At the DFT (r2SCAN) level, ordered LaNiGa₁.₅Al₀.₅ (Cmmm, No. 65) shows a density of states within about 0.2 eV of the Fermi level of 0.674 states/eV per atom. At the DFT (PBEsol) level, the (101) surface of Ni₂B (I4/mcm, No. 140) (d_slab = 8.1 Å) shows a density of states within about 0.2 eV of the Fermi level of 0.634 states/eV per atom. At the DFT (PBE) level, the (001) surface of NiCu₄ (C2/m, No. 12) (d_slab = 5.4 Å) shows a density of states within about 0.2 eV of the Fermi level of 0.540 states/eV per atom. At the BLYP level, ordered W₀.₅Mo₀.₅GeSi (Cmmm, No. 65) shows a density of states within about 0.2 eV of the Fermi level of 0.165 states/eV per atom. At the DFT (PBE) level, the (010) surface of RhSi (P2₁/c, No. 14) (d_slab = 9.2 Å) shows a density of states within about 0.2 eV of the Fermi level of 0.312 states/eV per atom. According to RPBE, the (001) surface of B27 TiSi (d_slab = 5.0 Å) has a density of states within about 0.2 eV of the Fermi level of 1.193 states/eV per atom. At the DFT (PBE) level, the (10-10) surface of ZnAl₂ (P-3m1, No. 164) (d_slab = 7.3 Å) shows a density of states within about 0.2 eV of the Fermi level of 0.449 states/eV per atom. At the r2SCAN+rVV10 level, the (100) surface of Co₂NiSi₆ (I4/mmm, No. 139) (d_slab = 3.8 Å) (remark: doubtful) shows a density of states within about 0.2 eV of the Fermi level of 0.478 states/eV per atom. At the DFT (r2SCAN) level, the (110) surface of NiCu3 (Pmmm) (8.3 Å film) (remark: doubtful) shows a density of states within about 0.2 eV of the Fermi level of 0.582 states/eV per atom. According to DFT (PBEsol), Al3Zn (Pm-3m) has a density of states within about 0.2 eV of the Fermi level of 0.367 states/eV per atom and a mean Fermi velocity of 14.62 10⁵ m/s. According to WC, the (010) surface of FeCoB (Ima2) (5.0 Å film) has a density of states within about 0.2 eV of the Fermi level of 0.902 states/eV per atom, a spin polarisation near the Fermi level of -40.26 % and a largest spin moment on one atom of 2.477 μB. At the DFT (PBEsol) level, the (110) surface of TiCoCuAl (Pmm2) (6.5 Å film) shows a density of states within about 0.2 eV of the Fermi level of 0.957 states/eV per atom. According to PW91, the (001) surface of B33 ZrNi (Cmcm) (8.1 Å film) has a density of states within about 0.2 eV of the Fermi level of 0.931 states/eV per atom. According to DFT (PBEsol), TaOs₂Al (Fm-3m, No. 225) has a density of states within about 0.2 eV of the Fermi level of 0.056 states/eV per atom. According to DFT (PBE), the (110) surface of ScTaGe₄ (F222, No. 22) (d_slab = 4.5 Å) has a density of states within about 0.2 eV of the Fermi level of 0.474 states/eV per atom. According to DFT (PBE), the (11-20) surface of δ-WN (d_slab = 8.6 Å) has a density of states within about 0.2 eV of the Fermi level of 0.545 states/eV per atom.